Calculations on a pair made of an Al-for-Si substitution and a missing C atom in 4H-silicon carbide (4H polytype, charge 0, spin 1/2, on the hexagonal site of C and the quasi-cubic site of Si, about Cs symmetry, nucleus: C with 4 Si at 1.87 to 1.89 Å, 4.88 Å from the atom with the most spin, mean of 2 alike) with DD-PBE0 on HSE06 geometries yield a carbon-13 contact hyperfine coupling of 18.8 MHz, a dipolar ¹³C hyperfine coupling constant T (A∥ = a_iso + 2T) of 2.60 MHz and a site spin magnetisation (Voronoi-cell integration) of 0.029 electrons.